DD-PBE0 on HSE06 geometries predicts that Se replacing O in monoclinic ZrO$_2$ (charge +3, spin 1/2, on the O site with 3 Zr at a mean 2.09 Å, about C1 symmetry, nucleus: Zr with 7 O at 2.03 to 2.30 Å and 1 Se at 3.54 Å, 3.54 Å from the atom with the most spin) (remark: this charge is never the stable one; the isotropic part is numerically unsure by about 3 MHz; the isotropic part lacks core polarization) has an isotropic hyperfine parameter a for zirconium-91 of -4.60 MHz.